Calculated properties

Q: What does RPBE give for the Cu(111)/Si-terminated 3C-SiC(111) coincidence interface containing Pd (solute coverage 1 atom per 0.72 nm², 13:9 coincidence cell, 13.9° rotation, SiC strained -1.4% and -1.4%) (remark: the same calculation in r2SCAN missed its lab check; an idealized interface, with no sites tried inside the SiC; the conductor would break within itself first; includes a transfer of charge that parted faces wouldn't have)?
A: The Rice-Wang change in work of separation per solute atom, solute on the SiC fracture surface (negative if embrittling) is -0.44 eV.

Task: estimate the DFT-r2SCAN result for the Ti-doped (11-22)[1-100] symmetric tilt GB in hcp Ru (one segregated atom for every 0.95 nm² of boundary) (remark: only its sign was checked against measurements; the host has moments that may be an artifact).
Answer: Δ(2γ_int) per solute atom in the Rice-Wang model, solute in the as-cleaved position (negative = embrittling) -0.18 eV and solute-induced change in work of separation, without solute migration to a more stable surface site -0.03 J/m2

Q: What does DFT-PBEsol give for interstitial F at the coincidence interface of Si-terminated CoSi2(111) with N-terminated wurtzite AlN(000-1) (solute coverage 1 atom per 1.10 nm², 9:13 coincidence cell, 13.9° rotation, AlN strained 0.7% and 0.7%) (remark: the same calculation in r2SCAN missed its lab check; an idealized interface, with no sites tried inside the AlN; a lower, rearranged form isn't counted; a lower, rearranged form on a fracture surface isn't counted; the conductor would break within itself first)?
A: The Rice-Wang change in work of separation per solute atom, solute on the CoSi2 fracture surface (negative if embrittling) is -1.58 eV.

Task: estimate the RPBE result for S at the Ir/SiO2 coincidence phase boundary, (111) plane of Ir against the O-terminated (0001) plane of α-quartz SiO2 (solute coverage 1 atom per 0.83 nm², 13:4 coincidence cell, 13.9° rotation, SiO2 strained -0.4% and -0.4%) (remark: the same calculation in r2SCAN missed its lab check; an idealized interface, with no sites tried inside the SiO2; the partner has distorted; the fracture surfaces are metastable; the bare oxygen-rich face may have a lower form).
Answer: Rice-Wang strengthening energy per solute atom (positive = strengthening, negative = embrittling), solute remaining on the Ir surface -2.12 eV

Task: estimate the DFT-r2SCAN result for Ru-site Cu at the commensurate RuAl(110)/TiN(111) heterointerface, N-terminated on the TiN side (solute coverage 1 atom per 1.64 nm², 13:21 coincidence cell, 11.3° rotation, TiN strained 1.7% and -1.2%) (remark: this method missed its lab check; an idealized interface, with no sites tried inside the TiN; the host has moments that may be an artifact).
Answer: Rice-Wang change in work of separation per solute atom, solute on the TiN fracture surface (negative if embrittling) 0.91 eV and change in Griffith work of interfacial separation due to the solute, per unit area, solute on the TiN free surface after cleavage 0.09 J/m2

Q: What does RPBE give for Si substituting for Al at the Σ5 (310)[001] symmetric tilt grain boundary in CsCl-type NiAl (one solute atom per 0.78 nm²) (remark: not checked against measurements)?
A: The solute-induced change in the work of separation per solute atom in the Rice-Wang model, lowest-energy site on either fracture surface (negative = embrittling) is -0.27 eV.

Task: estimate the DFT-r2SCAN result for O-segregated Cu(111)/Ru(0001) coincidence interface (Γ = 1/0.72 atoms/nm², 13:12 interface supercell, twisted by 16.1°, Ru lattice strained -2.7% and -2.7%) (remark: this method missed its lab check; an idealized interface, with no sites tried inside the Ru; the conductor would break within itself first).
Answer: Rice-Wang strengthening energy per solute atom (positive = strengthening, negative = embrittling), solute remaining on the Ru surface -2.18 eV and change in work of separation per unit area (solute on the Ru fracture surface) -0.49 J/m2

Q: What does DFT-r2SCAN give for Co on the Cu sublattice at the Σ5 (310)[001] symmetric tilt GB of θ-phase CuAl2 (one segregated atom for every 0.91 nm² of boundary) (remark: not checked against measurements)?
A: The solute-induced change in the work of separation per solute atom in the Rice-Wang model, lowest-energy site on either fracture surface (negative = embrittling) is 0.06 eV, the Δ(2γ_int), solute at its most stable site on either fracture surface is 0.01 J/m2 and the surface segregation energy from a substitutional site in bulk CuAl2, solute at its most stable site on either fracture surface (negative if bound) is -0.03 eV.

Q: What does RPBE give for Mn at the Cu/SiO2 coincidence phase boundary, (111) plane of Cu against the O-terminated (0001) plane of α-quartz SiO2 (solute coverage 1 atom per 0.66 nm², 4:1 coincidence cell, 0° rotation, SiO2 strained 2.8% and 2.8%) (remark: the same calculation in r2SCAN missed its lab check; an idealized interface, with no sites tried inside the SiO2; the fracture surfaces are metastable; the conductor would break within itself first; the bare oxygen-rich face may have a lower form)?
A: The Rice-Wang strengthening energy per solute atom (positive = strengthening, negative = embrittling), solute remaining on the Cu surface is 0.95 eV.

Q: What does DFT-PBEsol give for H at the Σ5 (210)[001] symmetric tilt grain boundary in bcc Mo (one solute atom per 0.89 nm²) (remark: only its sign in r2SCAN was checked against measurements)?
A: The solute-induced change in the work of separation per solute atom in the Rice-Wang model, lowest-energy site on either fracture surface (negative = embrittling) is -0.59 eV.

Task: estimate the DFT-PBEsol result for P segregated at the Σ5 (210)[001] symmetric tilt grain boundary in fcc Rh (one segregated atom for every 0.81 nm² of boundary) (remark: only its sign in r2SCAN was checked against measurements).
Answer: solute-induced change in the work of separation per solute atom in the Rice-Wang model, lowest-energy site on either fracture surface (negative = embrittling) -0.72 eV

Q: What does RPBE give for K at the Σ5 (310)[001] symmetric tilt grain boundary in fcc Au (one solute atom per 0.54 nm²) (remark: only its sign in r2SCAN was checked against measurements)?
A: The solute-induced change in the work of separation per solute atom in the Rice-Wang model, lowest-energy site on either fracture surface (negative = embrittling) is -1.07 eV.

Task: estimate the RPBE result for substitution of Si by Mn at the coincidence interface formed by the Si-terminated (111) surface of CoSi2 and the (0001) surface of β-Si3N4 (solute coverage 1 atom per 0.49 nm², 4:1 coincidence cell, 0° rotation, Si3N4 strained -1.2% and -1.2%) (remark: the same calculation in r2SCAN missed its lab check; an idealized interface, with no sites tried inside the Si3N4; the fracture surfaces are metastable).
Answer: Rice-Wang change in work of separation per solute atom, solute on the CoSi2 fracture surface (negative if embrittling) -0.44 eV

Q: What does DFT-PBEsol give for TiSi2 (Strukturbericht C54), (113) twin boundary, W on Si site (Γ = 1/0.72 atoms/nm², orthorhombic axes labelled so that a < b < c) (remark: not checked against measurements; the fracture surfaces are metastable)?
A: The Δ(2γ_int) per solute atom in the Rice-Wang model, solute in the as-cleaved position (negative = embrittling) is 1.25 eV.

Task: estimate the DFT-r2SCAN result for Cl substituting for Al at the coincidence interface of Al-terminated θ-CuAl2(001) with O-terminated α-quartz SiO2(0001) (solute coverage 1 atom per 1.08 nm², 3:5 coincidence cell, 15° rotation, SiO2 strained 3.5% and -0.4%) (remark: this method missed its lab check; an idealized interface, with no sites tried inside the SiO2; the partner has distorted; the fracture surfaces are metastable; the conductor would break within itself first; the bare oxygen-rich face may have a lower form).
Answer: Rice-Wang change in work of separation per solute atom, solute on the CuAl2 fracture surface (negative if embrittling) -0.29 eV and change in Griffith work of interfacial separation due to the solute, per unit area, solute on the CuAl2 free surface after cleavage -0.04 J/m2

Task: estimate the DFT-r2SCAN result for chlorine substituted for silicon at the Σ11 (113)[1-10] symmetrical tilt grain boundary in fluorite-structured CoSi2 (one segregated atom for every 0.94 nm² of boundary) (remark: not checked against measurements; may not be fully relaxed; the host has moments that may be an artifact; the fracture surfaces are metastable).
Answer: solute-induced change in the work of separation per solute atom in the Rice-Wang model, lowest-energy site on either fracture surface (negative = embrittling) -3.50 eV, Δ(2γ_int), solute at its most stable site on either fracture surface -0.60 J/m2 and surface segregation energy from a substitutional site in bulk CoSi2, solute at its most stable site on either fracture surface (negative if bound) -4.76 eV

Q: What does DFT-r2SCAN give for H at the coincidence interface of Ir(111) with β-Si3N4(0001) (one solute atom per 1.60 nm², matched at 25:3 surface cells, rotated by 30°, Si3N4 strained by 3.2% and 3.2%) (remark: this method missed its lab check; an idealized interface, with no sites tried inside the Si3N4)?
A: The Rice-Wang strengthening energy per solute atom (positive = strengthening, negative = embrittling), solute remaining on the Ir surface is -0.13 eV and the change in work of separation per unit area (solute on the Ir fracture surface) is -0.01 J/m2.

Task: estimate the DFT-r2SCAN result for the Ir(111)/Si-terminated 3C-SiC(111) coincidence interface containing B (solute coverage 1 atom per 0.77 nm², 4:3 coincidence cell, 30° rotation, SiC strained 1.9% and 1.9%) (remark: this method missed its lab check; an idealized interface, with no sites tried inside the SiC; the conductor would break within itself first; includes a transfer of charge that parted faces wouldn't have).
Answer: Rice-Wang change in work of separation per solute atom, solute on the SiC fracture surface (negative if embrittling) -0.16 eV and change in Griffith work of interfacial separation due to the solute, per unit area, solute on the SiC free surface after cleavage -0.03 J/m2

Task: estimate the DFT-r2SCAN result for Al at the coincidence interface of Ru(0001) with Al-terminated α-Al2O3(0001) (one solute atom per 0.76 nm², matched at 3:1 surface cells, rotated by 30°, Al2O3 strained by -1.6% and -1.6%) (remark: this method missed its lab check; an idealized interface, with no sites tried inside the Al2O3; the cell's two interfaces act on each other across the thin layer).
Answer: Rice-Wang strengthening energy per solute atom (positive = strengthening, negative = embrittling), solute remaining on the Ru surface -0.41 eV and change in work of separation per unit area (solute on the Ru fracture surface) -0.09 J/m2

Q: What does DFT-PBEsol give for interstitial B at the Σ11 (113)[1-10] symmetric tilt grain boundary in fluorite NiSi2 (one segregated atom for every 0.72 nm² of boundary) (remark: not checked against measurements)?
A: The solute-induced change in the work of separation per solute atom in the Rice-Wang model, lowest-energy site on either fracture surface (negative = embrittling) is 0.04 eV.

Q: What does DFT-r2SCAN give for zirconium at the coincidence-lattice interface of copper (111) with the (0001) face of β-phase Si3N4 (solute coverage 1 atom per 0.50 nm², 9:1 coincidence cell, 0° rotation, Si3N4 strained -0.3% and -0.3%) (remark: this method missed its lab check; an idealized interface, with no sites tried inside the Si3N4; the conductor would break within itself first; the fracture surfaces are metastable)?
A: The Rice-Wang strengthening energy per solute atom (positive = strengthening, negative = embrittling), solute remaining on the Cu surface is 0.87 eV and the change in work of separation per unit area (solute on the Cu fracture surface) is 0.28 J/m2.

Q: What does RPBE give for Ti at the fcc Ir Σ7 (321)[-111] symmetric tilt GB (one segregated atom for every 0.83 nm² of boundary) (remark: only its sign in r2SCAN was checked against measurements)?
A: The Δ(2γ_int) per solute atom in the Rice-Wang model, solute in the as-cleaved position (negative = embrittling) is 0.26 eV.

Q: What does r2SCAN+rVV10 give for interstitial C at the coincidence interface of tetragonal MoSi2(110) with two sheets of graphene (one solute atom per 0.71 nm², matched at 4:13 surface cells, rotated by 13.9°, graphene strained by 2.1% and 1.8%) (remark: the same calculation in r2SCAN missed its lab check; an idealized interface, with no sites tried inside the graphene; may not be fully relaxed)?
A: The strengthening/embrittling energy per solute atom in the Rice-Wang model (solute on the cleaved graphene face, embrittling when negative) is 5.84 eV and the change in the work of separation per area (solute on the graphene fracture surface) is 1.33 J/m².

Task: estimate the DFT-r2SCAN result for Al segregant at the Ti-terminated Ru(0001)/TiN(111) coincidence interface (solute coverage 1 atom per 1.01 nm², 16:13 coincidence cell, 13.9° rotation, TiN strained 0.3% and 0.3%) (remark: this method missed its lab check; an idealized interface, with no sites tried inside the TiN; the conductor would break within itself first).
Answer: Rice-Wang strengthening energy per solute atom (positive = strengthening, negative = embrittling), solute remaining on the Ru surface -0.75 eV and change in work of separation per unit area (solute on the Ru fracture surface) -0.12 J/m2

Task: estimate the RPBE result for interstitial O at the coincidence interface of tetragonal MoSi2(110) with β-Si3N4(0001) (solute coverage 1 atom per 0.53 nm², 3:1 coincidence cell, 29.9° rotation, Si3N4 strained 3.1% and 2.8%) (remark: the same calculation in r2SCAN missed its lab check; an idealized interface, with no sites tried inside the Si3N4; the fracture surfaces are metastable; includes a transfer of charge that parted faces wouldn't have).
Answer: Rice-Wang change in work of separation per solute atom, solute on the Si3N4 fracture surface (negative if embrittling) 1.83 eV

Task: estimate the DFT-r2SCAN result for W segregated at the Σ5 (210)[001] symmetric tilt grain boundary in fcc Cu (one segregated atom for every 0.86 nm² of boundary) (remark: only its sign was checked against measurements).
Answer: Δ(2γ_int) per solute atom in the Rice-Wang model, solute in the as-cleaved position (negative = embrittling) 1.60 eV and solute-induced change in work of separation, without solute migration to a more stable surface site 0.30 J/m2

Q: What does RPBE give for Al at the coincidence interface of Ir(111) with N-terminated TiN(111) (one solute atom per 1.02 nm², matched at 16:13 surface cells, rotated by 13.9°, TiN strained by 0.8% and 0.8%) (remark: the same calculation in r2SCAN missed its lab check; an idealized interface, with no sites tried inside the TiN)?
A: The Rice-Wang change in work of separation per solute atom, solute on the TiN fracture surface (negative if embrittling) is 0.77 eV.

Task: estimate the RPBE result for Cu at the Mo/SiO2 coincidence phase boundary, (110) plane of Mo against the O-terminated (0001) plane of α-quartz SiO2 (solute coverage 1 atom per 1.19 nm², 17:6 coincidence cell, 4.7° rotation, SiO2 strained -0.9% and -4.3%) (remark: the same calculation in r2SCAN missed its lab check; an idealized interface, with no sites tried inside the SiO2; the partner has distorted; the conductor would break within itself first; the fracture surfaces are metastable; the bare oxygen-rich face may have a lower form).
Answer: Rice-Wang strengthening energy per solute atom (positive = strengthening, negative = embrittling), solute remaining on the Mo surface -1.11 eV

Q: What does RPBE give for interstitial H at the coincidence interface of CoAl(110) with Si-terminated 3C-SiC(111) (solute coverage 1 atom per 0.90 nm², 8:11 coincidence cell, 12.4° rotation, SiC strained 3.1% and -3.3%) (remark: the same calculation in r2SCAN missed its lab check; an idealized interface, with no sites tried inside the SiC; the host has moments that may be an artifact; the interface was relaxed in a higher electronic state; includes a transfer of charge that parted faces wouldn't have)?
A: The Rice-Wang change in work of separation per solute atom, solute on the SiC fracture surface (negative if embrittling) is -1.46 eV.

Task: estimate the RPBE result for P on the Mo site at the coincidence interface between tetragonal MoSi2(110) and Ta-terminated TaN(0001) in the WC structure (solute coverage 1 atom per 0.71 nm², 4:9 coincidence cell, 0.1° rotation, TaN strained 2.8% and 2.5%) (remark: the same calculation in r2SCAN missed its lab check; an idealized interface, with no sites tried inside the TaN; the conductor would break within itself first).
Answer: Rice-Wang change in work of separation per solute atom, solute on the MoSi2 fracture surface (negative if embrittling) -0.57 eV

Task: estimate the RPBE result for Cl substituting for Si at the (211) twin boundary in C11b WSi2 (one solute atom per 0.85 nm²) (remark: not checked against measurements).
Answer: solute-induced change in the work of separation per solute atom in the Rice-Wang model, lowest-energy site on either fracture surface (negative = embrittling) -3.47 eV

Q: What does DFT-PBEsol give for interstitial H at the C54-TiSi2(001)/Ti-terminated TiN(111) coincidence interface (one solute per 1.38 nm² of interface, 7:19 surface-cell match, rotation angle 4.2°, TiN under -3.1% and -3.6% in-plane strain, a shortest, c longest) (remark: the same calculation in r2SCAN missed its lab check; an idealized interface, with no sites tried inside the TiN; the host has moments that may be an artifact; the interface was relaxed in a higher electronic state; the conductor would break within itself first)?
A: The Rice-Wang change in work of separation per solute atom, solute on the TiSi2 fracture surface (negative if embrittling) is 0.31 eV.